Simulation summary

HfO2 in Pca21, Y on Hf's site, net spin 2 μB at charge +1 and 1 μB at charge 0 by r²SCAN (remark: the same atoms are lower as another defect; one charge would lose its carrier to a band; from an extrapolated curve; such barriers missed their lab check, and real ones can be far lower) -> classical barrier to hole trapping by the defect in charge state 0, from configuration-coordinate curves 0.23 eV, Eb (Marcus), hole capture, q = 0 0.23 eV